AlB2-type hafnium diboride, absolute temperature 600 K | r2SCAN meta-GGA | frequency at which the normalised accumulated lattice thermal conductivity reaches 50% 125 cm⁻¹ | frequency at which the normalised accumulated lattice thermal conductivity reaches 90% 525 cm⁻¹
pyrochlore In2Ir2O7 | r2SCAN meta-GGA | average phonon frequency 340 cm⁻¹ | first-moment Debye temperature 653 K | largest phonon DOS gap 125 cm⁻¹ | zero-point energy (ZPE) 63.3 meV per atom | specific heat at constant volume at 298 K 0.294 J/g·K
ZnInAlTeSe3 (space group P1), absolute temperature 600 K | r2SCAN+rVV10 | median mean free path of heat carriers 42 nm | median speed of heat-carrying phonons 2.0 km s⁻¹ | thermal-conductivity-weighted median phonon lifetime 19 ps
HoNiSb (space group F-43m), electrons | HSE06 hybrid DFT | Seebeck coefficient at 900 K and a carrier concentration of 1e+18 cm⁻³ 37 μV K⁻¹ | Seebeck coefficient at 900 K and a carrier concentration of 1e+19 cm⁻³ -117 μV K⁻¹ | Seebeck coefficient at 900 K and a carrier concentration of 1e+20 cm⁻³ -294 μV K⁻¹ | Seebeck coefficient at 900 K and a carrier concentration of 1e+21 cm⁻³ -124 μV K⁻¹
CsNb(PO4)2 (space group C2/m), holes | r2SCAN + spin-orbit coupling (remark: The holes are so heavy that they may hop rather than move in bands, which the calculation assumes) | Seebeck coefficient at 900 K and a carrier concentration of 1e+18 cm⁻³ 829 μV K⁻¹ | Seebeck coefficient at 900 K and a carrier concentration of 1e+19 cm⁻³ 630 μV K⁻¹ | Seebeck coefficient at 900 K and a carrier concentration of 1e+20 cm⁻³ 432 μV K⁻¹ | Seebeck coefficient at 900 K and a carrier concentration of 1e+21 cm⁻³ 237 μV K⁻¹
GaSiTe3 (space group P-31m), conduction electrons | r2SCAN + spin-orbit coupling (remark: The undoped crystal's own electrons and holes change the coefficient by 10 μV/K or more up to 10¹⁸ per cm³ at 300 K, up to 10¹⁹ at 600 K and up to 10²⁰ at 900 K, and the second set's often at heavier doping and lower temperature too. Those values hang on the gap, and on giving electrons and holes the same relaxation time. r2SCAN usually makes a gap too narrow. HSE06 gives these bands a gap of 0.42 eV) | Seebeck coefficient at room temperature and a carrier concentration of 1e+18 cm⁻³ -275 μV K⁻¹ | Seebeck coefficient at room temperature and a carrier concentration of 1e+19 cm⁻³ -286 μV K⁻¹ | Seebeck coefficient at room temperature and a carrier concentration of 1e+20 cm⁻³ -117 μV K⁻¹ | Seebeck coefficient at room temperature and a carrier concentration of 1e+21 cm⁻³ -29 μV K⁻¹
strontium azide (space group Fddd) | r2SCAN meta-GGA | single-axis rms displacement u_rms (Sr, 298 K) 0.102 Å | single-axis rms displacement u_rms (N, 298 K) 0.133 Å
BiTiNbO6 (space group P1) | r2SCAN meta-GGA (remark: signs depend on the cell's orientation) | second-order NLO tensor element d31 2.71 pm/V | second-order NLO tensor element d11 2.12 pm/V | second-order NLO tensor element d32 1.73 pm/V | second-order NLO tensor element d22 -1.43 pm/V | second-order NLO tensor element d16 -1.28 pm/V | second-order NLO tensor element d14 -1.27 pm/V